First-principles data

LAK on r2SCAN geometries gives a Ga atom (neighbours O at 1.82, 1.85 and 1.87 Å; H at 1.60 Å; nearest metal Zn at 2.88 Å; 1.6 Å from the defect) at an O vacancy holding two H (charge +2; as one H on metal and a hydroxyl; the missing O was bonded to 1 In and 2 Ga; nearest metals Ga at 1.7 Å, In at 2.2 Å, Ga at 2.5 Å, Zn at 3.0 Å and Ga at 3.5 Å) in amorphous InGaZnO4 of low density (5.53 g/cm³) (remark: such values missed their lab check; a learned potential made the glass) a C_Q (e²qQ/h) of ⁷¹Ga of 13.7 MHz and an asymmetry parameter η of the electric field gradient tensor of 0.69.
r2SCAN predicts that a Ga atom (bonded to 4 O at 1.81 to 1.90 Å) (the higher in coupling of 2 such) in amorphous 1:3:2 indium-gallium-zinc oxide (sample 2, generated by quenching, no defect introduced) (remark: such values missed their lab check; a learned potential made the glass) has a C_Q (e²qQ/h) of ⁷¹Ga of -7.8 MHz and an asymmetry parameter η of the electric field gradient tensor of 0.87.
HSE06 on r2SCAN geometries predicts that a Ga atom (bonded to 4 O at 1.82 to 1.90 Å) (the higher in coupling of 2 such) in amorphous-phase Ga₂O₃ (sample 1, generated by quenching, no defect introduced) (remark: such values missed their lab check; a learned potential made the glass) has a C_Q (e²qQ/h) of ⁷¹Ga of 17.8 MHz.
HSE06 on r2SCAN geometries gives a Ga atom (bonded to 4 O; 3.21 Å from the defect) at interstitial H (charge -1; as H on metal; nearest metals Ga at 1.6 Å, Zn at 1.9 Å, Zn at 2.3 Å, In at 3.0 Å and Zn at 3.2 Å) in amorphous 1:1:2 indium-gallium-zinc oxide (remark: such values missed their lab check; a learned potential made the glass; usually not the lowest form at this charge; includes a lasting rearrangement of the glass) a C_Q (e²qQ/h) of ⁷¹Ga of -13.8 MHz.